Calculated properties

When Sn₂Ge₂SSe₃ (R3̄m) (under biaxial strain of +2.4% in the (0001) plane) is calculated with GGA-PBE, the V/N is 25 Å³/atom.
We ran DFT-LDA on PtRu₃SiGe₃ (Pm) and found that its computed band-gap energy is 0.0 eV.
When GeSi₄C₅ (I4̄m2) is calculated with GGA-PBE, the V/N is 11 Å³/atom.
Experimentally, unstrained AlSb (zincblende, F-43m) has a density of 4.29 g/cm³ (300 K). We ran GGA-PBE on zinc-blende aluminum antimonide (under biaxial strain of +3% in the (110) plane) and found that its D_calc is 3.923 g/cm^3, its avg. NN distance r_NN is 2.716 Å, its shortest bond length from Al to its first coordination sphere is 2.716 Å, its longest Al–X distance (X = first-shell neighbor) is 2.756 Å and its perpendicular strain ε_⊥ along the (110) normal is -1.545 %.
When GeSiN₂O (P2₁) (under biaxial strain of +1.5% in the (100) plane) is calculated with PET-OMat-S (machine-learned potential), the V/N is 13 Å³/atom.
When FeTi₂O₃Se (Cm) is calculated with GGA-PBEsol, the formation energy is -2.0 eV atom⁻¹.
We ran PBE+D3(BJ) on BiTeCl (bismuth tellurochloride) (P6₃mc) (remark: doubtful) and found that its average ε_∞ is 9.489 and its polarization-averaged long-wavelength refractive index is 3.080.
We ran GGA-PBEsol on CuO (P42/mmc) (-4.5% biaxial strain in the (001) plane, other dimensions held) and found that its computed band-gap energy is 0.0 eV.
When PbCaSb4O12 (P-31m) (+1% uniaxial strain along [1-100]) is calculated with GGA-PBEsol, the computed band-gap energy is 2.4 eV.
We ran GGA-PBEsol on ScCl₃ (scandium chloride) (P6₃/m) and found that its computed lowest direct bandgap is 3.087 eV.
We ran RPBE on FeCoNi (P3m1) (shear strain of +1.2% between the [0001] and [11̄00] directions) and found that its electronic DOS in a window of about ±0.2 eV centered on the Fermi energy is 1.201 states/eV per atom, its mean Fermi velocity ⟨v_F⟩ is 2.481 10⁵ m/s, its degree of spin polarisation around E_F is -72.74 % and its largest atomic spin magnetic moment is 2.562 μB.
When SrZrO₃ (strontium zirconate) (P4mm) (under 5 GPa) is calculated with SCAN (remark: doubtful: it includes the strain energy of another functional's geometry), the H − H(Pm3̄m) is 3.45 meV atom⁻¹.
We ran GGA-PBE on Pd3Co3GeSi2 (P-6) and found that its electronic DOS in a window of about ±0.2 eV centered on the Fermi energy is 0.918 states/eV per atom, its degree of spin polarisation around E_F is -53.32 % and its largest atomic spin magnetic moment is 0.696 μB.
We ran GFN1-xTB (tight binding) on SnCSi₁₄ (P4̄2m) and found that its c44 is 57.84 GPa.
When SiSn (P6₃/mmc) is calculated with PET-OMAD-S (machine-learned potential), the minimum optical phonon frequency ω_min at the Γ point (imaginary modes negative) is 38.42 1/cm.
We ran PET-OMat-S (machine-learned potential) on InWO₃ (Pm3̄m) (+1.5% uniaxial strain parallel to [001]) and found that its V/N is 14 Å³/atom.